monoclinic HfO2 [P21/c], Ta on Hf's site next to interstitial N, charge -3, spin 1/2, about C1 symmetry, nucleus: Hf with 7 O at 2.04 to 2.65 Å and 1 N at 2.14 Å, 3.02 Å from the atom with the most spin by HSE06 (remark: hardly checked against measurements for such a metal; the isotropic part lacks core polarization) → principal ¹⁷⁷Hf hyperfine value (smallest in size) -10.6 MHz, principal ¹⁷⁷Hf hyperfine value (middle in size) -12.3 MHz, principal ¹⁷⁷Hf hyperfine value (largest in size) -14.8 MHz
hydroxylated α-Al2O3(0001) surface with 15.3 bridging OH groups per nm², band of the symmetric C-H stretch of CH2 bonded to C and Si (one mode per cell) at the reacting site after the step O-H* + Si(nPr)Cl3 → O-Si(nPr)Cl2* + HCl, cell area 1.4 nm² by r2SCAN+rVV10 (remark: the product may have lower forms) → mean length of the stretching bonds 1.097 Å, Cartesian force constant between the bond's two atoms (along the bond) 29.1 eV/Å²
amorphous Ga-Zn oxide (Ga:Zn = 1:2), Ga atom (bonded to 4 O; 3.80 Å from the defect) at an O vacancy holding two H (charge 0; as two H on metals; the missing O was bonded to 1 Ga and 3 Zn; nearest metals Zn at 2.0 Å, Ga at 2.2 Å, Zn at 2.3 Å, Zn at 2.3 Å and Ga at 3.3 Å) by HSE06 on r2SCAN geometries (remark: such values missed their lab check; a learned potential made the glass) → quadrupole coupling C_Q of ⁷¹Ga -15.6 MHz
Mn substituting for Al at the coincidence interface of NiAl(110) with N-terminated wurtzite AlN(000-1), one solute atom per 0.93 nm², matched at 8:11 surface cells, rotated by 12.4°, AlN strained by 3.7% and -2.7% by GGA-PBEsol (remark: not checked against measurements; an idealized interface, with no sites tried inside the AlN) → segregation energy from a substitutional site in bulk NiAl (negative if bound) (most stable site) 0.00 eV
individual Pb atom on the (100) surface of Pt by transition-state theory on RPBE with r2SCAN+rVV10's prefactor (remark: the same calculation in r2SCAN+rVV10 missed its lab check on barriers; the prefactor is assumed, and may be tenfold off) → rate per path of exchange with a surface atom (25 °C) 0.016 s⁻¹, rate per path of exchange with a surface atom (100 °C) 10 s⁻¹, rate per path of exchange with a surface atom (250 °C) 16000 s⁻¹, rate per path of exchange with a surface atom (400 °C) 980000 s⁻¹
tausonite (TiSrO3), substitutional manganese impurity at the strontium site by DD-RSH-CAM (remark: a further charge may be stable; this method missed its lab check) → lowest stable charge 0.00 e
amorphous Ga-Zn oxide (Ga:Zn = 2:1), O atom (bonded to 2 Ga and 1 Zn at 1.84 to 1.92 Å), defect-free, quenched sample 8 by r²SCAN (remark: such values missed their lab check; a learned potential made the glass) → quadrupole coupling C_Q of ¹⁷O 5.61 MHz, field-gradient asymmetry η 0.20
a-InGaZnO4 model prepared by cooling at 270 K/ps, O atom (of a hydroxyl; neighbours In at 2.16 Å (which has 6 O), In at 2.25 Å (6 O), Zn at 2.26 Å (5 O), Zn at 2.45 Å (5 O); H at 0.969 Å; 0.97 Å from the defect) at interstitial H (charge +1; as a hydroxyl; nearest metals In at 2.5 Å, Zn at 2.5 Å, Zn at 2.7 Å, Zn at 2.7 Å and In at 2.7 Å), 1 eV line broadening, absolute energy scale set by the measured peak of ZnO by r2SCAN with a full core hole (remark: such values missed their lab check; a learned potential made the glass) → onset of the O K-edge absorption (where the cross-section reaches 0.25 Mb) 533.28 eV, centroid of the O K-edge absorption (over 528 to 548 eV) 539.49 eV, peak energy of the O K-edge absorption (1st of 2 peaks) 535.1 eV, peak energy of the O K-edge absorption (2nd of 2 peaks) 541.2 eV